Compound	System	Functional	Remark	Result
a free-standing (100) film of 5 cation layers cut from antipolar orthorhombic (Pbca) HfO2	indexed on a 10.0 × 5.2 × 5.0 Å cell, bare	HSE06 on r2SCAN+rVV10 geometries	not checked against measurements; the k-mesh can miss a band edge	ionisation energy (face with the higher vacuum level) 8.17 eV; ionisation energy (face with the lower vacuum level) 7.90 eV; electron affinity (face with the higher vacuum level) 2.77 eV; electron affinity (face with the lower vacuum level) 2.51 eV; calculated band gap (counting any surface states) 5.39 eV
zinc blende Al0.75Sc0.25N with O on 6.25% of the anion sites and compensating vacancies on 2.08% of the cation sites	stress-free, one quasi-random Al35Sc12N45O3 cell	r2SCAN+rVV10	not checked against measurements	energy relative to the wurtzite phase 115.3 meV per formula unit